Calculations on an excess chlorine atom in a-Mo2C (not ZPE-corrected, mean across cells) with r2SCAN (remark: not checked against measurements; a site's energy may be too low, if the glass itself settled; a most stable site has a host atom moved to another place, and a lower one may have been missed; an unconverged hop may be higher; the glass itself settled at a site, which makes this unsure; for H in metallic glasses such barriers are mostly above the measured ones; a learned potential made the glass) yield a diffusion activation energy E_D of 3.52 eV. Calculations on an excess oxygen atom in a-Ta39Al14N47 (one model cell, bottleneck saddle of the easiest infinite path, saddle neighbours Ta 2.01/2.03/2.11/2.45 Å, ZPE not included) with RPBE on rescaled r2SCAN geometries (remark: not checked against measurements; a most stable site has a host atom moved to another place, and a lower one may have been missed; a lower path may have been missed; for H in metallic glasses such barriers are mostly above the measured ones; a learned potential made the glass) yield a diffusion activation energy E_D of 3.02 eV.